Task: estimate the LAK result for tetragonal MoNa3O4 [I-42m] (remark: doubtful: it includes the strain energy of another functional's geometry).
Answer: ΔHf -2.11 eV/atom

Q: What does r²SCAN give for tetragonal CaMnO2 [P4/mmm] (remark: not the ground state)?
A: The ΔHf is -2.55 eV/atom.

Task: estimate the GGA-PBEsol result for rhombohedral GaO3Ti [R3c].
Answer: ΔHf -2.37 eV/atom

Task: estimate the DFT-LDA result for orthorhombic GeSiTaZr [Pmmm] (remark: doubtful: it includes the strain energy of another functional's geometry).
Answer: ΔHf -0.39 eV/atom

Task: estimate the MACE-MPA-0 (machine-learned potential) result for monoclinic Nb4Ta [C2/m].
Answer: ΔHf 0.00 eV/atom

Q: What does optB88-vdW give for triclinic C6H5IN2 [P-1] (remark: doubtful: it includes the strain energy of another functional's geometry)?
A: The ΔHf is -0.03 eV/atom.

Q: What does HSE06+D3(BJ) give for monoclinic C10H10Cl6IN2P [C2/m]?
A: The ΔHf is -0.21 eV/atom.

Q: What does MS2 give for trigonal C5Nb6P [P-31m] (remark: doubtful: it includes the strain energy of another functional's geometry)?
A: The ΔHf is -0.40 eV/atom.